First-principles data

With rev-vdW-DF2//r2SCAN+rVV10, we obtain for MoO2Cl2 adsorbed on a full inhibitor layer of (dimethylamino)trimethylsilane (bound by SiMe3(NMe2) + F* → C2H6N* + SiC3H9F; 2.5 per nm²) on a-HfO₂ with 6.7 F/nm² (1.19 nm² cell) (remark: not checked against measurements; includes a rearrangement of the surface; one patch of a glass that a learned potential made; the slab has a lower form) a molecular adsorption energy (negative if bound) of -1.00 eV.
Calculations on H2O adsorbed on a full inhibitor layer of chlorotrimethylsilane (bound by SiMe3Cl → SiC3H8Cl* + ½ H2; 2.5 per nm²) on clean Ru(0001) surface (1.57 nm² cell) with optB88-vdW//r2SCAN+rVV10 (remark: r2SCAN+rVV10 missed its lab check on layers' densities and losses; includes a rearrangement of the surface; some of the layer's molecules broke further as it was packed) yield a molecular adsorption energy (negative if bound) of -0.50 eV.
With optB88-vdW//r2SCAN+rVV10, we obtain for H2 adsorbed on amorphous Al₂O₃ with 7.2 OH per nm² after the reaction O-H* + Ru(C₆H₆)(chd) → O-Ru(C₆H₆)(chd·H)* (1.11 nm² cell) (remark: not checked against measurements; one patch of a glass that a learned potential made; the slab has a lower form) a molecular adsorption energy (negative if bound) of -0.15 eV.
With optB88-vdW//r2SCAN+rVV10, we obtain for bis(acetylacetonato)dioxomolybdenum adsorbed on a full inhibitor layer of acetylacetone (enol) (bound by Hacac → C5H7O2* + ½ H2; 2.7 per nm²) on clean W(110) surface (1.48 nm² cell) (remark: not checked against measurements) a molecular adsorption energy (negative if bound) of -1.07 eV.
With optB88-vdW//r2SCAN+rVV10, we obtain for MoCl5 adsorbed on a full inhibitor layer of diethyl disulfide (bound by Et2S2 → 2 C2H5S*; 2.8 per nm²) on clean TiN(100) (1.78 nm² cell) (remark: not checked against measurements; its electronic state is in doubt; the adsorbed precursor is ionized, so this holds only at about one per cell) a molecular adsorption energy (negative if bound) of -1.44 eV.
Calculations on MoCl5 adsorbed on a full inhibitor layer of butyltrihydroxysilane (bound by Si(nBu)(OH)3 → SiC4H11O3* + ½ H2; 5.2 per nm²), less one molecule per cell, on clean Mo(110) surface (1.54 nm² cell) with optB88-vdW//r2SCAN+rVV10 (remark: not checked against measurements; includes a rearrangement of the surface; the adsorbed precursor is ionized, so this holds only at about one per cell; the reference layer relaxed to a lower form) yield a molecular adsorption energy (negative if bound) of -1.74 eV.
With optB88-vdW//r2SCAN+rVV10, we obtain for tricarbonyl(trimethylenemethane)ruthenium adsorbed on a full inhibitor layer of (dimethylamino)dimethyl(octyl)silane (bound by SiMe2(nOct)(NMe2) → SiC12H28N* + ½ H2; 1.3 per nm²) on clean Cu(111) surface (1.48 nm² cell) (remark: not checked against measurements) a molecular adsorption energy (negative if bound) of -0.75 eV.
Calculations on tetrakis(dimethylamido)molybdenum adsorbed on amorphous WO₃ with 4.1 OH/nm² (model of the native oxide on W) (1.46 nm² cell) with rev-vdW-DF2//r2SCAN+rVV10 (remark: not checked against measurements; one patch of a glass that a learned potential made) yield a molecular adsorption energy (negative if bound) of -1.84 eV.